Simulation summary

Formula & Case & Functional & Remark & Minimum W–W bond length [Å] & Longest W–W bond length [Å] & W–I(ads) bond length [Å] \\
\hline
clean W(110) surface & surface W atom (bonded to 10 W, and to I of the adsorbate; level with the adsorbate-free surface's top heavy atom; one of 6 alike) beside reacted TiI4 (split into I3Ti (on W) and I (on W)), surface concentration Γ = 0.88 nm⁻² & r2SCAN+rVV10 & other products may be lower & 2.68 & 3.16 & 3.05 \\